With PBEsol+DMFT, we obtain for a (010)-oriented surface of Cr1 Ni1 P1 (Pnma) (3.5 Å thick layer) (remark: not the ground state) a largest persistent d-electron local moment in the paramagnet of 3.410 μ_B and a max. instantaneous d moment of 3.675 μ_B.